Calculated properties

compound  system  method  remark  Mg 2p3/2 XPS peak position on a binding-energy scale zeroed at the adsorbate-free surface's vacuum level and calibrated with one measured line [eV]
OH-terminated MgO(111) with a bridging OH density of 13.1 nm⁻²  surface Mg atom (bonded to 5 O, and to O of the adsorbate; 1.1 Å below the adsorbate-free surface's top heavy atom; one of 3 alike) beside the adsorbed product of the step OH* + CF3COOH → O2CCF3* + H2O, coverage 1.09 × 10¹⁴ cm⁻²  HSE06 ΔSCF on r2SCAN+rVV10 geometries  its lab check passed, but had no case like this; its calibration, in a metal, may not carry over; the product may have lower forms  51.99